## clean TiN(100), full inhibitor layer of isopropanol (bound by iPrOH → C3H7O* + ½ H2), 5.0 molecules per nm² in a 1.78 nm² surface cell
r2SCAN+rVV10 results
remark: its electronic state is in doubt
average O-Ti distance in the surface bonds: 1.83 Å
Bader charge of the largest adsorbed moiety of a molecule, averaged over the molecules: -0.57 e
difference in cell dipole moment, inhibited minus uninhibited surface (positive if its positive end points outward): -0.16 e Å